We ran r2SCAN with HSE06's shift on amorphous HfO₂-Ta₂O₅ (molar ratio 82.4:17.6) (remark: a learned potential made the glass) and found that its calculated optical band gap (Tauc) is 4.898 eV and its index of refraction at 633 nm is 2.085.
When amorphous Te₆₁Ge₃₀Sn₉ is calculated with r2SCAN with HSE06's shift (remark: a learned potential made the glass; this method failed a lab check: Tauc gap, between like materials), the calculated optical band gap (Tauc) is 0.272 eV.
We ran r2SCAN with HSE06's shift on amorphous ZrO₂/BaO-doped HfO₂ (15 mol% ZrO₂ and 6 mol% BaO) (remark: a learned potential made the glass) and found that its calculated optical band gap (Tauc) is 5.393 eV and its index of refraction at 633 nm is 2.083.
We ran r2SCAN with HSE06's shift on amorphous B₂O₃-Al₂O₃-SiO₂ (molar ratio 29.2:24.6:46.2) (remark: a learned potential made the glass) and found that its calculated optical band gap (Tauc) is 7.093 eV and its index of refraction at 633 nm is 1.496.
We ran r2SCAN with HSE06's shift on amorphous Zr₀.₅₇Y₀.₄₃O₁.₃₉N₀.₂₆ (remark: a learned potential made the glass) and found that its calculated optical band gap (Tauc) is 3.725 eV and its index of refraction at 633 nm is 2.239.
We ran r2SCAN with HSE06's shift on amorphous Si90Zr10 oxynitride with 20% N (remark: a learned potential made the glass) and found that its calculated optical band gap (Tauc) is 5.061 eV and its index of refraction at 633 nm is 1.649.
When amorphous Si₀.₅₃Ba₀.₃₁B₀.₁₆O₀.₈₄N₀.₅₁ is calculated with r2SCAN with HSE06's shift (remark: a learned potential made the glass), the calculated optical band gap (Tauc) is 4.954 eV and the index of refraction at 633 nm is 1.761.
When amorphous TiO₂-Nb₂O₅ (molar ratio 75.8:24.2) is calculated with r2SCAN with HSE06's shift (remark: a learned potential made the glass), the calculated optical band gap (Tauc) is 4.061 eV and the index of refraction at 633 nm is 2.340.
When amorphous Si68Al18Ca14 oxynitride with 25% N is calculated with r2SCAN with HSE06's shift (remark: a learned potential made the glass), the calculated optical band gap (Tauc) is 5.847 eV and the index of refraction at 633 nm is 1.689.
We ran r2SCAN with HSE06's shift on amorphous Y28Zr27Hf24Al21 oxide (remark: a learned potential made the glass) and found that its calculated optical band gap (Tauc) is 5.372 eV and its index of refraction at 633 nm is 2.009.
We ran r2SCAN with HSE06's shift on amorphous HfO₂-Y₂O₃-TiO₂ (molar ratio 63.8:22.7:13.5) (remark: a learned potential made the glass) and found that its calculated optical band gap (Tauc) is 4.383 eV and its index of refraction at 633 nm is 2.081.
When amorphous Te₆₀Ge₂₁In₁₉ is calculated with r2SCAN with HSE06's shift (remark: a learned potential made the glass; this method failed a lab check: Tauc gap, between like materials), the calculated optical band gap (Tauc) is 0.648 eV.
We ran r2SCAN with HSE06's shift on amorphous Se₅₈As₁₉Si₁₈Sb₅ (remark: a learned potential made the glass; this method failed a lab check: Tauc gap, between like materials) and found that its calculated optical band gap (Tauc) is 1.889 eV.
We ran r2SCAN with HSE06's shift on amorphous Al₂O₃-HfO₂-La₂O₃-ZrO₂ (molar ratio 33.8:27.9:13.2:25) (remark: a learned potential made the glass) and found that its calculated optical band gap (Tauc) is 5.622 eV and its index of refraction at 633 nm is 1.933.
We ran r2SCAN with HSE06's shift on amorphous Nb₂O₅-TiO₂ (molar ratio 50.4:49.6) (remark: a learned potential made the glass) and found that its calculated optical band gap (Tauc) is 4.119 eV and its index of refraction at 633 nm is 2.241.
We ran r2SCAN with HSE06's shift on amorphous Te₆₉Ge₂₂In₉ (remark: a learned potential made the glass; this method failed a lab check: Tauc gap, between like materials) and found that its calculated optical band gap (Tauc) is 0.644 eV.
We ran r2SCAN with HSE06's shift on amorphous Si14S56Te30 (remark: a learned potential made the glass; this method failed a lab check: Tauc gap, between like materials) and found that its calculated optical band gap (Tauc) is 1.068 eV.
When amorphous La51Hf39Zr10 oxynitride with 10% N is calculated with r2SCAN with HSE06's shift (remark: a learned potential made the glass), the calculated optical band gap (Tauc) is 4.188 eV and the index of refraction at 633 nm is 2.126.
When amorphous Si₀.₈₆Ca₀.₁₄O₀.₅₁N₀.₉ is calculated with r2SCAN with HSE06's shift (remark: a learned potential made the glass), the calculated optical band gap (Tauc) is 4.960 eV and the index of refraction at 633 nm is 1.883.
We ran r2SCAN with HSE06's shift on amorphous Mg39Al35Si26 oxide (remark: a learned potential made the glass) and found that its calculated optical band gap (Tauc) is 5.592 eV and its index of refraction at 633 nm is 1.620.
When amorphous Te₄₈S₂₈Ge₂₄ is calculated with r2SCAN with HSE06's shift (remark: a learned potential made the glass; this method failed a lab check: Tauc gap, between like materials), the calculated optical band gap (Tauc) is 1.010 eV.
We ran r2SCAN with HSE06's shift on amorphous Hf40Si37Al23 oxide (remark: a learned potential made the glass) and found that its calculated optical band gap (Tauc) is 5.929 eV and its index of refraction at 633 nm is 1.785.
When amorphous Si₀.₆₅Al₀.₃Y₀.₀₅O₀.₆₄N₀.₇₉ is calculated with r2SCAN with HSE06's shift (remark: a learned potential made the glass), the calculated optical band gap (Tauc) is 4.806 eV and the index of refraction at 633 nm is 1.852.
When amorphous Ge43Si24Se33 is calculated with r2SCAN with HSE06's shift (remark: a learned potential made the glass; this method failed a lab check: Tauc gap, between like materials), the calculated optical band gap (Tauc) is 0.820 eV.
We ran r2SCAN with HSE06's shift on amorphous Ge₄₈Se₃₂Te₂₀ (remark: a learned potential made the glass; this method failed a lab check: Tauc gap, between like materials) and found that its calculated optical band gap (Tauc) is 0.627 eV.
When amorphous Si₃₈Te₃₇Se₂₅ is calculated with r2SCAN with HSE06's shift (remark: a learned potential made the glass; this method failed a lab check: Tauc gap, between like materials), the calculated optical band gap (Tauc) is 1.620 eV.
When amorphous TiO₂-Ta₂O₅-PbO-SiO₂ (molar ratio 64.4:13:13.6:9) is calculated with r2SCAN with HSE06's shift (remark: a learned potential made the glass), the calculated optical band gap (Tauc) is 3.926 eV and the index of refraction at 633 nm is 2.282.
We ran r2SCAN with HSE06's shift on amorphous Ge44Te29Se27 (remark: a learned potential made the glass; this method failed a lab check: Tauc gap, between like materials) and found that its calculated optical band gap (Tauc) is 0.554 eV.
When amorphous S₃₆Se₃₃Ge₃₁ is calculated with r2SCAN with HSE06's shift (remark: a learned potential made the glass; this method failed a lab check: Tauc gap, between like materials), the calculated optical band gap (Tauc) is 1.667 eV.
When amorphous SiO₂-Al₂O₃-ZrO₂ (molar ratio 66.2:25:8.8) is calculated with r2SCAN with HSE06's shift (remark: a learned potential made the glass), the calculated optical band gap (Tauc) is 6.009 eV and the index of refraction at 633 nm is 1.583.
We ran r2SCAN with HSE06's shift on amorphous Si18Se82 (remark: a learned potential made the glass; this method failed a lab check: Tauc gap, between like materials) and found that its calculated optical band gap (Tauc) is 1.685 eV.
When amorphous Si₀.₆₂B₀.₃₈O₁.₁N₀.₄₇ is calculated with r2SCAN with HSE06's shift (remark: a learned potential made the glass), the calculated optical band gap (Tauc) is 5.693 eV and the index of refraction at 633 nm is 1.616.